Computed values

## Cd1 Hg1 Se1 Te1 [#25], biaxially strained by -3% in the (001) plane
DFT (PBE) results
longest distance from Te to its first shell of neighbours: 2.832 Å
strain normal to the (001) plane: 4.011 %

## Ga1 In1 Te2 [#23], biaxially strained by -1% in the (010) plane
DFT (PBEsol) results
longest distance from Te to its first shell of neighbours: 2.808 Å
strain normal to the (010) plane: 0.824 %

## Mn1 Te3 Zn2 [#8], uniaxial strain ε = +0.8% along [100]
DFT (PBE) results
longest distance from Te to its first shell of neighbours: 2.723 Å
mean transverse strain: -0.231 %

## Cd1 Mn1 Te2 [#47]
DFT (PBEsol) results
longest distance from Te to its first shell of neighbours: 2.936 Å

## Pd3 Rb2 Te4 [#70]
DFT (PBE) results
longest distance from Te to its first shell of neighbours: 2.655 Å

## In2Te3 [Imm2]
DFT (PBE) results
longest distance from Te to its first shell of neighbours: 2.895 Å

## Ge3Sb2S3Te3 [Cm], -1.5% biaxial strain in the (100) plane
r2SCAN meta-GGA results
longest distance from Te to its first shell of neighbours: 3.353 Å
strain normal to the (100) plane: 0.941 %